Computed values

Compound  Space group  Case  Method  Result
singly negative NV centre with tin on three back sites in zinc-blende SiC subjected to a lattice strain of (−0.3, −0.3, −2) percent  -  -  r2SCAN energies of spin-polarised determinants  ΔEST (singlet minus triplet) 0.17 eV
Pb3Cl2F4  I4/mmm, tetragonal  -  LDA  theoretical density 7.83 g cm⁻³
Ag3RhCl6  R3, rhombohedral  -  HSE06  calculated lowest direct bandgap 2.98 eV
Sc3PdO  Pm-3m, cubic  (110)-oriented surface  r²SCAN  surface energy σ 1.21 J/m^2